Simulation summary

CeCo2Si2 (space group I4/mmm), Ba substituting for Ce, 1 in 5 by r2SCAN -> energy of substitution 2.77 eV
Nb3CN2 (space group P-6m2), P substituting for C, 1 in 4 by r2SCAN (remark: doubtful: it includes the strain energy of another functional's geometry) -> energy of substitution 0.52 eV
CdZnSSe (space group R3m), iodine incorporated on the selenium sublattice, 1 in 7 by PET-OMAD-S+D3(BJ) (machine-learned potential) -> energy of substitution 0.48 eV
W<sub>3</sub>MoSi<sub>8</sub> (space group Pmmm), germanium incorporated on the silicon sublattice (next to 1 Mo, 5 Si and 4 W), 1 in 16 by PBE -> energy of substitution 0.71 eV
2H delafossite AgAlO<sub>2</sub>, tin incorporated on the aluminum sublattice, 1 in 8 by MACE-MPA-0 (machine-learned potential) -> energy of substitution 4.27 eV
Ge<sub>3</sub>Si<sub>7</sub> (space group Cm), bismuth incorporated on the germanium sublattice (site 1 of 3), 1 in 9 by PBEsol (remark: doubtful: it includes the strain energy of another functional's geometry) -> energy of substitution 1.44 eV
GaAl<sub>3</sub>O<sub>6</sub> (space group R3), silicon incorporated on the aluminum sublattice (site 1 of 3), 1 in 12 by PBE (remark: doubtful: it includes the strain energy of another functional's geometry) -> energy of substitution 4.21 eV
Sb<sub>4</sub>Se<sub>3</sub>Te<sub>3</sub>, phosphorus incorporated on the tellurium sublattice (site 3 of 3) in a sheet, 1 in 6 by TPSS (remark: doubtful: it includes the strain energy of another functional's geometry) -> energy of substitution 1.20 eV
Cs2ZrI6 (space group Fm-3m), Sb substituting for Zr, 1 in 4 by r2SCAN -> energy of substitution 4.39 eV
GaAl<sub>5</sub>As<sub>6</sub> (space group Pmm2), antimony incorporated on the arsenic sublattice (site 2 of 4), 1 in 12 by MS2 (remark: doubtful: it includes the strain energy of another functional's geometry) -> energy of substitution 0.77 eV
MoRe3S4Te4 (space group R3m), Sb substituting for Te (next to 3 Re), 1 in 8 by PET-OMAD-S (machine-learned potential) -> energy of substitution 0.34 eV
SnSiS<sub>2</sub>Se<sub>2</sub> (space group C2), bismuth incorporated on the silicon sublattice, under +3% of biaxial strain in the (001) plane ({110} on the underlying tetragonal axes), 1 in 5 by SevenNet-0 (machine-learned potential) -> energy of substitution 1.81 eV
Al<sub>2</sub>AsPO<sub>8</sub> (space group I-4), mercury incorporated on the aluminum sublattice, 1 in 4 by PBEsol -> energy of substitution 8.98 eV
Ga4TeSe3 (space group P3m1), Zn substituting for Ga (site 2 of 4), 1 in 16 by PBE+D3(BJ) -> energy of substitution 0.64 eV
TaNbO<sub>5</sub> (space group Pm), nitrogen incorporated on the oxygen sublattice (next to 2 Ta), 1 in 20 by r²SCAN+rVV10 -> energy of substitution 5.28 eV
NiAl (space group P4/mmm), Cu substituting for Ni, under -1% of biaxial strain in the (001) plane, 1 in 16 by PET-OMat-S (machine-learned potential) -> energy of substitution 0.78 eV
TiTaNbC<sub>3</sub> (space group P3m1), zirconium incorporated on the titanium sublattice, 1 in 4 by PBE -> energy of substitution 0.20 eV
wurtzite MgO (space group P6<sub>3</sub>mc), indium incorporated on the magnesium sublattice, 1 in 18 by MACE-MPA-0+D3(BJ) (machine-learned potential) -> energy of substitution 3.38 eV
SnSi<sub>2</sub>O<sub>6</sub> (space group C2), nitrogen incorporated on the oxygen sublattice (site 2 of 3), 1 in 24 by PBEsol -> energy of substitution 5.08 eV
SnSiGe2 (space group I-42d), As substituting for Ge, 1 in 16 by PBE (remark: doubtful) -> energy of substitution 0.23 eV
ScInSi<sub>2</sub>O<sub>7</sub> (space group C2), lead incorporated on the indium sublattice, 1 in 4 by PBEsol -> energy of substitution 2.22 eV
beta-Si<sub>3</sub>N<sub>4</sub>, germanium incorporated on the nitrogen sublattice (site 1 of 2), 1 in 16 by r2SCAN (remark: doubtful: it includes the strain energy of another functional's geometry) -> energy of substitution 7.68 eV
hexagonal NbWTe4 (space group P-6m2), As dopant on a Te site (next to 3 W), site fraction 1/16 by rev-vdW-DF2 -> energy of substitution 0.61 eV
TaWN<sub>2</sub> (space group Pmm2), ruthenium incorporated on the tantalum sublattice (site 2 of 2), 1 in 6 by r2SCAN -> energy of substitution 2.74 eV
WMo<sub>3</sub>S<sub>8</sub> (space group Imm2), bismuth incorporated on the molybdenum sublattice (site 1 of 2), 1 in 6 by rev-vdW-DF2 -> energy of substitution 6.44 eV
MoGeSi (space group I4mm), tin incorporated on the germanium sublattice, 1 in 9 by PBE -> energy of substitution 1.02 eV
SnGeSi<sub>8</sub> (space group R3m), bismuth incorporated on the tin sublattice, 1 in 4 by PBEsol (remark: doubtful: it includes the strain energy of another functional's geometry) -> energy of substitution 0.98 eV
NbW<sub>3</sub>S<sub>8</sub> (space group P-6m2), phosphorus incorporated on the sulfur sublattice (site 3 of 4), 1 in 24 by PBE+D3(BJ) -> energy of substitution 1.86 eV
Ga<sub>6</sub>N<sub>5</sub>P (space group Cm), carbon incorporated on the nitrogen sublattice (site 3 of 5), 1 in 10 by SevenNet-l3i5 (machine-learned potential) -> energy of substitution 1.79 eV
Ge<sub>3</sub>Si<sub>5</sub> (space group Pm), phosphorus incorporated on the silicon sublattice (site 1 of 5), 1 in 20 by PBEsol -> energy of substitution 0.34 eV
coesite (SiO2) (space group C2/c), Ag substituting for Si (site 1 of 2), 1 in 8 by PBEsol -> energy of substitution 12.02 eV
AuAgIn (space group F-43m), lead incorporated on the indium sublattice, 1 in 8 by PBEsol -> energy of substitution 0.42 eV